Calculations on an O atom (bonded to 1 Ga and 2 Zn at 1.83 to 1.91 Å) in amorphous InGaZnO4 of low density (5.53 g/cm³) (defect-free, quenched sample 3) with HSE06 on r²SCAN geometries (remark: such values missed their lab check; a learned potential made the glass) yield a quadrupole coupling C_Q of ¹⁷O of 4.83 MHz.